Calculations on amorphous Al62La29Si9 oxide with r2SCAN+rVV10 (remark: a learned potential made the glass) yield a material density of 4.19 g/cm³. Calculations on amorphous 77SiO2-23CaO (mol%) with r2SCAN+rVV10 (remark: a learned potential made the glass) yield a material density of 2.51 g/cm³. With r2SCAN+rVV10, we obtain for amorphous 30.7Al2O3-27.5SiO2-24.8HfO2-17TiO2 (mol%) (remark: a learned potential made the glass) a harmonic heat capacity at 100 K of 0.179 kJ/(kg K), a harmonic heat capacity at 150 K of 0.292 kJ/(kg K), a harmonic heat capacity at 200 K of 0.387 kJ/(kg K), a harmonic heat capacity at 250 K of 0.465 kJ/(kg K), a harmonic heat capacity at room temperature of 0.526 kJ/(kg K) and a harmonic heat capacity at 400 K of 0.612 kJ/(kg K). Calculations on amorphous Ge22As14Se53Te11 with r2SCAN+rVV10 (remark: a learned potential made the glass) yield an average Z*(As) of 1.41 e, an average Z*(Ge) of 2.37 e, an average Z*(Se) of -1.29 e and an average Z*(Te) of -0.43 e. Calculations on amorphous 53.8In2O3-27.7SnO2-18.5WO3 (mol%) with r2SCAN+rVV10 (remark: a learned potential made the glass) yield a high-frequency dielectric constant of 4.44 and a static dielectric constant κ of 18.6. With r2SCAN+rVV10, we obtain for amorphous 74TiO2-26BaO (mol%) (remark: a learned potential made the glass) a Cahill-Watson-Pohl minimum thermal conductivity at room temperature of 0.94 W/m-K, a Cahill-Pohl lower limit to the thermal conductivity at high T of 1.1 W/m-K, a longitudinal acoustic velocity of 5.28 km/s and a transverse speed of sound of 2.78 km/s. With DFT (r2SCAN), we obtain for Zr75Ti18Si7 glass (remark: a learned potential made the glass; some cells are partly ordered) a harmonic heat capacity at 500 K of 0.310 kJ/(kg K) and a harmonic heat capacity at 600 K of 0.312 kJ/(kg K). With DFT (r2SCAN), we obtain for amorphous La0.36Si0.36B0.28O1.081N0.4 (remark: a learned potential made the glass) a dielectric constant κ (static) of 13.967.